DFT results

- fluorinated monoclinic HfO2(001), with 7.6 bridging F per nm², recoil ejection of O from the surface, O knocked outward at 0° to the surface normal, starting 0.21 Å below the highest atom, 2 O-Hf bonds to the substrate, 1.06 nm² supercell at 0 K: r2SCAN mean length of its O-Hf bonds to the surface (before the kick) 1.94 Å, net Bader charge of the kicked oxygen atom prior to recoil -1.17 e, mean Bader charge on the bonded Hf neighbors before the kick 2.65 e